DFT results

gaseous WCl3(OH), name: trichloro(hydroxo)tungsten
functional: ωB97X-D3(BJ)
widest Cl–W–O angle: 114 degrees

gaseous WCl5(OiPr)⁺, doublet, cation of: pentachloro(isopropoxo)tungsten
functional: ωB97X-D3(BJ)
remark: the ion is at best metastable
widest Cl–W–O angle: 159 degrees